* bare anatase TiO2(101), ligand transfer O* + NbF5 → O-NbF4* + F*, which hands F to a top Ti atom (originally bonded to 5 O), 1.55 nm² cell: transition-state theory on RPBE//r2SCAN+rVV10 (remark: not checked against measurements; a higher saddle may lie on the way) log10 of the rate constant of crossing the barrier in s⁻¹ (from the adsorbed state, 150 °C) 7.9, log10 of the rate constant of crossing the barrier in s⁻¹ (from the adsorbed state, 250 °C) 8.8, log10 of the rate constant of crossing the barrier in s⁻¹ (from the adsorbed state, 350 °C) 9.4
* wurtzite GaN with Ti on 18.8% of the cation sites and compensating vacancies on 6.25% of the cation sites, stress-free, one quasi-random Ga36Ti9N48 cell: DFT-LDA (remark: not checked against measurements) electromechanical coupling kt² 3.5 %